clean Cu(111), reaction [C6H6N]* + SiH(NMe2)3 → NMe2* + [C6H6N]SiH(NMe2)2 (SiH(NMe2)3 = tris(dimethylamino)silane) at a full inhibitor layer of aniline (bound by aniline → C6H6N* + ½ H2; 5.4 per nm²), in-plane cell area 1.48 nm² by r2SCAN+rVV10 (remark: not checked against measurements; a higher saddle may lie on the way; a surface atom is drawn up, over an unknown barrier; an inhibitor lifts off the surface, over an unknown barrier; from a constrained structure, not a true saddle) -> energy of the transition state with respect to the separated reactants 1.91 eV, ETS − EIS, with the adsorbed state as initial state (IS) 2.35 eV
clean W(110), reaction Hf(NMe2)4 → C8H23HfN4* + H* (by C-H scission; Hf(NMe2)4 = tetrakis(dimethylamido)hafnium) at a full inhibitor layer of tris(dimethylamino)(methyl)silane (bound by SiMe(NMe2)3 → SiC5H15N2* + C2H6N*; 1.3 per nm²), in-plane cell area 1.48 nm² by r2SCAN+rVV10 (remark: not checked against measurements; an unconfirmed saddle; the inhibitors move aside, over an unknown barrier) -> energy of the transition state with respect to the separated reactants 0.87 eV, ETS − EIS, with the adsorbed state as initial state (IS) 1.80 eV, inhibitor-induced shift in transition-state energy (inhibited minus uninhibited surface, each at its best site) 4.49 eV
a-SiO₂ (4.1 OH/nm²), reaction RuCpEt(CO)2 → Ru(C5H5)Et(CO)* + CO (RuCpEt(CO)2 = dicarbonyl(cyclopentadienyl)(ethyl)ruthenium) at a full inhibitor layer of acetic acid (bound by AcOH + OH* → C2H3O2* + H2O; 3.4 per nm²), 1.45 nm² surface unit cell, gas-phase pressure of 10 Pa by transition-state theory on optB88-vdW//r2SCAN+rVV10 (remark: not checked against measurements; one patch of a glass that a learned potential made; the separated products may be too high; the slab has a lower form; with estimated vibrations) -> Ea,des of the gaseous product at 250 °C (Arrhenius) 0.32 eV, lg(k_des/s⁻¹) for gaseous product desorption, T = 250 °C 11.2
TiN (100), bare, tricarbonyl(trimethylenemethane)ruthenium adsorbed on a full inhibitor layer of phenylphosphonic acid (bound by PhPO3H2 → PC6H6O3* + ½ H2; 4.5 per nm²), less one molecule per cell,, in-plane cell area 1.78 nm² by rev-vdW-DF2//r2SCAN+rVV10 (remark: not checked against measurements) -> energy of molecular adsorption, with negative values meaning bound -0.48 eV
noncrystalline HfO₂ having OH at an areal density of 6.7 per nm², plus the surface species produced by O-H* + Ru(PhEt)(Et-chd) → O-Ru(PhEt)(Et-chd·H)*, reaction Ru(PhEt)(Et-chd·H)* + H2 → RuH(PhEt)(Et-chd·H)* + H* (with that H on an atom that held the fragment), 1.19 nm² surface unit cell, gas-phase pressure of 10 Pa by transition-state theory on rev-vdW-DF2//r2SCAN+rVV10 (remark: not checked against measurements; a lower path may exist; one patch of a glass that a learned potential made; the precursor's own reaction is doubtful; with estimated vibrations) -> log k (base 10, k in s⁻¹) for the surface reaction from the adsorbed state at 250 °C -0.2
bare Ru(0001), H2O adsorbed on a full inhibitor layer of benzenethiol (bound by PhSH → C6H5S* + ½ H2; 1.9 per nm²), 1.57 nm² cell by transition-state theory on optB88-vdW//r2SCAN+rVV10 (remark: r2SCAN+rVV10 missed its lab check on layers' densities and losses) -> Arrhenius activation energy for molecular desorption (250 °C) 0.26 eV, log10 of the molecular desorption rate constant in s⁻¹ at 150 °C 11.3, log10 of the molecular desorption rate constant in s⁻¹ at 250 °C 11.9, log10 of the molecular desorption rate constant in s⁻¹ at 350 °C 12.3, log10 of the molecular desorption rate constant in s⁻¹ at 450 °C 12.5
amorphous Si₃N₄ with surface densities of 4.3 NH₂ and 4.3 NH per nm², HfCl4 adsorbed on a full inhibitor layer of pinacolborane (bound by HBpin + H* → BC6H12O2* + H2; 1.7 per nm²), 1.16 nm² surface unit cell, gas-phase pressure of 10 Pa by transition-state theory on rev-vdW-DF2//r2SCAN+rVV10 (remark: not checked against measurements; one patch of a glass that a learned potential made; the slab has a lower form; with estimated vibrations) -> log10(θ) at adsorption-desorption equilibrium for the intact molecule, 250 °C, reactions ignored -1.5